1. Cd2OSe in R-3m: PBEsol density of states within about 0.2 eV of the Fermi level 0.169 states/eV per atom, mean Fermi velocity 3.538 10⁵ m/s
2. LuY2N3 in Immm, on the lattice of LuSc2N3: PBE density of states within about 0.2 eV of the Fermi level 0.040 states/eV per atom